DFT results

formula  space group  system  theory  remark  result
hydrogen transfer from adsorbed CH2CH to the Si-terminated (10-11) surface of hexagonal MoSi2 to form adsorbed CH2C  -  -  optB88-vdW//rev-vdW-DF2  not checked against measurements  reaction energy (each species adsorbed separately) -0.02 eV
rutile SnO2  P42/mnm  Ga on Sn's site next to Sb on Sn's site, charge 0, atom: Sb with 6 O at 1.98 to 2.03 Å, part of the defect  DFT (r2SCAN)  -  Bader charge of Sb (ground state) 3.05 e
gas-phase reaction Ru(cyclo[CHCHCHCHN])(EtCp) + Si(NH2)4 → Ru(EtCp)(NH2) + Si(NH2)3(cyclo[NCHCHCHCH])  -  second reactant: a molecular model of an amino group; surface modeled: silicon nitride  ωB97X-D3(BJ)  -  reaction entropy at 298 K and 1 bar 37.2 J/(mol K); zero-point contribution to the reaction enthalpy -3.9 kJ/mol
hexagonal La2O3(0001) hydroxylated to 10.0 OH/nm²  -  reaction O-H* + O-Hf(NMe2)3* → (O)2Hf(NMe2)2* + HNMe2 (later ligand exchange; following O-H* + Hf(NMe2)4 → O-Hf(NMe2)3* + HNMe2; the grafted Hf is bonded to one O and two OH of the surface), surface cell area 1.20 nm²  transition-state theory on HSE06-D3(BJ)//r2SCAN+rVV10  r2SCAN+rVV10 missed its lab check on barriers  log10 of the rate constant of crossing the barrier in s⁻¹ (100 °C) 10.6; log10 of the rate constant of crossing the barrier in s⁻¹ (200 °C) 11.1; log10 of the rate constant of crossing the barrier in s⁻¹ (300 °C) 11.4; log10 of the rate constant of crossing the barrier in s⁻¹ (400 °C) 11.6
a-TiO2 slab with 4.1 surface OH per nm²  -  reaction [C4H9S]* + TiCl4 → Cl* + [C4H9S]TiCl3 at a full inhibitor layer of butanethiol (bound by BuSH + OH* → C4H9S* + H2O; 2.7 per nm²), less one molecule per cell,, 1.46 nm² surface unit cell  r2SCAN+rVV10  not checked against measurements; in the adsorbed product the ligand only bridges to the surface; one patch of a glass that a learned potential made  reaction energy (from the separated reactants to the adsorbed products) -1.19 eV
SiClF* → SiF* + Cl* on the Si-terminated C54-TiSi2(111) surface  -  -  rev-vdW-DF2  not checked against measurements  reaction energy (each species adsorbed separately) 0.23 eV
the reaction Ru(MeCp)2* + O* → Ru(cyclo[C(CH2)CHCHCHCH])(MeCp)* + OH* on Ru(0001)  -  -  rev-vdW-DF2  this method missed its lab check  activation barrier from the separately adsorbed reactants 1.45 eV
the gas-phase protolysis MoO2I2 + N2H4 → MoO2(NH2NH)I + HI  -  -  r2SCAN-D4//ωB97X-D3(BJ)  the same calculation in ωB97M-V missed its lab check on transition metals' reaction enthalpies  reaction enthalpy at 298 K 14.5 kJ/mol
Cu4 cluster adsorbed on clean RuAl(110)  -  lowest-energy non-flat-lying structure  DFT-PBEsol  -  shortest Cu-Cu distance within the cluster 2.36 Å; shortest distance to a surface Ru atom 2.45 Å; net Bader charge on the cluster -0.54 e; net Hirshfeld spin moment on the cluster 0.0 μB; adhesion energy against the free cluster frozen in this shape (positive if bound) 7.95 eV
C2H5* fragmentation step giving CH3* + CH2* on a HfN(100) slab with an Hf/N mixed termination  -  -  r2SCAN+rVV10//rev-vdW-DF2  not checked against measurements; the program warned about an electronic state  reaction energy (each species adsorbed separately) 0.14 eV
AlN  P6_3mc  periodically ordered alloy containing 1 Sc_Al per 6 Al lattice sites, wurtzite, charge-neutral Al5ScN6 supercell, space group P31m, (10-10)[-12-10] shear, other stress components relaxed  RPBE  -  true shear stress (at 21% shear strain) 13.6 GPa; true shear stress (at 22.8% shear strain) 13.6 GPa; true shear stress (at 24.5% shear strain) 13.6 GPa; true shear stress (at 26.2% shear strain) 13.2 GPa; true shear stress (at 28% shear strain) 12.5 GPa
the aqueous cleavage of the Si-O bond of Si(CH3)(OH)2-OH (a cluster model of a low-k organosilicate) by HF  -  3 further explicit waters, etchant at 1 mol/L, associative path  r2SCAN-D4/SMD//B3LYP-D4  this method missed its lab check  Gibbs energy of the reactant complex relative to the separated reactants (25 °C) 12.2 kJ/mol; Gibbs energy of the first transition state relative to the separated reactants (Si-F forms and H transfer, 25 °C) 66.8 kJ/mol; Gibbs energy of the first intermediate relative to the separated reactants (adduct, 25 °C) 58.2 kJ/mol; Gibbs energy of the second intermediate relative to the separated reactants (adduct, 25 °C) 29.6 kJ/mol; Gibbs energy of the third intermediate relative to the separated reactants (adduct, 25 °C) 28.5 kJ/mol; Gibbs energy of the product complex relative to the separated reactants (25 °C) -7.9 kJ/mol
the reaction SiH4* → SiH3* + H* on Rh(111) precovered with 4.0 Cl per nm²  -  1.01 nm² cell  rev-vdW-DF2  not checked against measurements; an adsorbed state may be short-lived; it may split as it lands  reaction energy (each species adsorbed separately) -1.78 eV
amorphous In-Ga-O with In:Ga = 3:1  -  Ga atom (bonded to 5 O; 2.39 Å from the defect) at interstitial H (charge +1; as a hydroxyl; nearest metals Ga at 2.4 Å, In at 2.5 Å, Ga at 2.5 Å, In at 2.6 Å and In at 3.3 Å)  HSE06 on r2SCAN geometries  such values missed their lab check; a learned potential made the glass  quadrupole coupling C_Q of ⁷¹Ga 15.9 MHz
pair of neutral Xe and Hg atoms in vacuum  -  collision treated classically, repulsive wall only, lowest state found, as a function of relative translational energy  scalar-relativistic ωB97M-V  not checked against measurements  momentum-transfer cross section (at 100 eV) 6.13 Å²; momentum-transfer cross section (at 300 eV) 4.00 Å²; momentum-transfer cross section (at 1000 eV) 2.33 Å²; momentum-transfer cross section (at 3000 eV) 1.30 Å²
[Ni(C2H6O7P2)(H2O)4] species in an aqueous medium  -  octahedral, triplet, ligand bound by 2 phosphoryl O, protonated at alcohol O and phosphoryl O ×2; ligand, in any protonation state: 1-hydroxyethane-1,1-diphosphonate  ωB97M-V/SMD//B3LYP-D4 with 12 explicit outer waters  -  total intrinsic atomic orbital charge on the outer waters 0.15 e
(110)-oriented germanium with hydrogen surface termination outside the reaction site  -  band of the bend of GeH bonded to three Ge (4 modes per cell) at the reacting site before the step Si2H6(g) → Si2H5* + H* (at two bonded surface atoms (bare Ge and bare Ge)), 1.4 nm² supercell  r2SCAN+rVV10  -  harmonic wavenumber of the band's lowest mode 569 cm-1; harmonic wavenumber of the band's highest mode 580 cm-1
partially Cl-substituted Si(100)-(2×1):H (one H per dimer atom, 3.4 H nm⁻² exchanged for Cl)  -  removal of one surface atom as SiCl2(g), surface unit cell of 1.18 nm²  rev-vdW-DF2//r2SCAN+rVV10  not checked against measurements; an upper bound  removal energy (at the easiest site found, with any ligands taken from the surface) 4.99 eV
amorphous InGaZnO_x (In/Ga/Zn molar ratio 1/1/4)  -  O atom (bonded to 2 Ga and 1 Zn; 2.52 Å from the defect) at an O vacancy holding one H (charge +1; as H on metal; the missing O was bonded to 1 In, 1 Ga and 2 Zn; nearest metals Ga at 1.9 Å, Zn at 2.0 Å, In at 2.5 Å, Zn at 2.6 Å and Zn at 3.3 Å)  DFT (r2SCAN)  not checked against measurements; a learned potential made the glass; without the cell's charged background, about 0.2 eV higher per unit of positive charge; with the core hole its sign may differ  initial-state O 1s binding-energy shift (relative to its element's mean in the defect-free film) 0.20 eV; initial-state O 1s binding-energy shift (relative to the same atom without the defect) 0.19 eV
a free-standing (111) film of 5 cation layers cut from polar orthorhombic (Pca21) Hf0.5Zr0.5O2  -  polar axis c, Hf and Zr in alternate planes, with 6 H2O taken up on each face per 45 Å² cell  r2SCAN+rVV10  not checked against measurements  effective coordination number in cation layer 1 (counted from the polarization's positive face) 6.4; effective coordination number in cation layer 2 (counted from the polarization's positive face) 6.5; effective coordination number in cation layer 3 (counted from the polarization's positive face) 6.6; effective coordination number in cation layer 4 (counted from the polarization's positive face) 6.6; effective coordination number in cation layer 5 (counted from the polarization's positive face) 6.7
bare Ru(0001) versus methylated amorphous SiO2 (a model of SiOCH), with 2.8 Si-CH3 and 1.4 OH per nm²  -  initial uptake of RuO4 after the inhibitor trimethoxy(propyl)silane (100 Pa; a layer with a one-molecule gap in each cell wherever it stays), precursor at 10 Pa  transition-state theory on rev-vdW-DF2//r2SCAN+rVV10 (no better than guessing on published processes)  this method missed its lab check on sticking probabilities; first steps on ideal surfaces, not a film's selectivity; one patch of a glass that a learned potential made; the slab may have a lower form; this approach missed its lab check on selectivity; uptake on Ru(0001) may be too high; uptake on SiOCH may be too low  log10 of the uptake rate on Ru(0001) over that on SiOCH (150 °C) 13.8; log10 of the uptake rate on Ru(0001) over that on SiOCH (250 °C) 11.9; log10 of the uptake rate on Ru(0001) over that on SiOCH (350 °C) 10.6
Ta3N5  Cmcm  Ni on Ta's site, on the 8f site with 6 N neighbours at a mean 2.09 Å  DD-RSH-CAM + a hydrogenic model with r2SCAN's band mass  less sure for a partly filled d or f shell; this method missed its lab check  transition level above valence band (0/-1) 0.00 eV; transition level below conduction band (0/-1) 2.30 eV
the aqueous cleavage of the Si-Si bond of SiHF-Si on an edge of a ten-atom cage cut from silicon and capped with H, as on a (100) face (a cluster model of silicon) by F⁻  -  3 further explicit waters, etchant at 1 mol/L, associative path  LC-ωPBE-D3(BJ)/SMD//B3LYP-D4  this method missed its lab check; no saddle was found, so a constrained structure stands in for it  Gibbs energy of the second transition state relative to the separated reactants (Si-Si breaks, 25 °C) 72.6 kJ/mol
self-trapped hole center in the peroxide configuration (q = +2) in a low-density (5.53 g/cm³) a-InGaZnO4 model  -  located within a few Å of an O atom contributing to the VBM, whose bonds were originally 1.83 Å to Ga and 1.90 and 1.91 Å to Zn  DFT (r2SCAN)  a learned potential made the glass; not checked against measurements, and a related check on crystals missed; a single hole may be bound too weakly; one site in one model; the holes would rather be in the valence band  transition level below conduction band (+2/+1) 2.07 eV; transition level above valence band (+2/+1) -0.55 eV
bare W(110) slab  -  WCl5 adsorbed on a full inhibitor layer of butanethiol (bound by BuSH → C4H9* + S* + ½ H2; 2.7 per nm²), 1.48 nm² surface unit cell  r2SCAN+rVV10  it binds more strongly between the inhibitors; the adsorbed precursor is ionized, so this holds only at about one per cell  shortest distance from the molecule's Cl to an inhibitor's H 2.65 Å; height of the precursor's W above the undisturbed layer's top heavy atom 1.1 Å; net Bader charge of the adsorbed molecule -0.73 e
gaseous SnMeI3  -  name: triiodo(methyl)tin  binary-encounter-Bethe (BEB) theory on Hartree-Fock orbitals with an ωB97M-V threshold  not checked against measurements  peak total electron-impact ionization cross section 21.7 Å²; electron energy at the peak of the ionization cross section 56 eV
reactant complex of the gas-phase abstraction Nb((CH3)3CN)(N(CH3)2)3 + H → Nb(CH3C(CH2)(CH3)N)(N(CH3)2)3 + H2  -  doublet spin state  PBE0-D3(BJ)//ωB97X-D3(BJ)  not checked against measurements  enthalpy at 298 K relative to the separated reactants -36.7 kJ/mol
am-SiO2 with a surface concentration of 4.1 Si-CH3 moieties per nm²  -  surface C atom (bonded to 3 H, and to N of the adsorbate; 2.4 Å above the adsorbate-free surface's top heavy atom) beside reacted NF3 (split into CH3F2N (with CH3 from the slab, with no bond to the surface) and F (on Si)), adsorbed at an areal density of 0.69/nm²  r2SCAN ΔSCF on r2SCAN+rVV10 geometries  its lab check passed, but had no case like this; one small patch, and a learned potential made the glass; other products may be lower  core-level C 1s binding energy (from the vacuum level of the adsorbate-free surface, calibrated to one measured line) 291.93 eV
O2 dissociation (O2* → 2 O*) on Ir(111) with 2.9 preadsorbed CH2CHCH2 per nm²  -  1.03 nm² surface supercell  harmonic transition-state theory on rev-vdW-DF2  this method missed its lab check on clean surfaces' barriers; any barrier to entering the layer is left out  log10 of the reaction probability per collision from the gas (300 °C, if the layer doesn't block it) 0.0
pristine (-111) facet of m-HfO2  -  surface Hf atom (bonded to 5 O, and to F of the adsorbate; 1.1 Å below the adsorbate-free surface's top heavy atom) beside reacted F2 (split into 2 × F (on Hf)), adsorbed at an areal density of 0.76/nm²  PBEsol ΔSCF on r2SCAN+rVV10 geometries  its lab check passed, but had no case like this; other products may be lower; less sure for a transition metal in a compound  core-level Hf 4f7/2 binding-energy shift (relative to the substrate's own line) 0.22 eV
(001)-oriented SnF4 surface  -  top Sn atom (originally bonded to 6 F) carrying 2 hfac (the surface has 2 F fewer), surface unit cell of 1.65 nm²  r2SCAN+rVV10  -  Bader charge of the Sn atom 2.75 e; total Bader charge of the ligands -1.21 e; outward displacement of the Sn atom 1.24 Å; length of the Sn atom's shortest bond to the surface 2.16 Å; number of the Sn atom's remaining bonds to the surface 4
reaction HI* + Br* → HBr* + I* on Mo(110) precovered with 6.2 I per nm²  -  1.12 nm² surface supercell  harmonic transition-state theory on RPBE//rev-vdW-DF2  only an estimate, as no saddle converged  log10 of the forward rate constant in s⁻¹ (200 °C, per site at unit coverages) -4.7; log10 of the forward rate constant in s⁻¹ (300 °C, per site at unit coverages) -1.7; log10 of the forward rate constant in s⁻¹ (400 °C, per site at unit coverages) 0.4; log10 of the backward rate constant in s⁻¹ (300 °C, per site at unit coverages) -2.2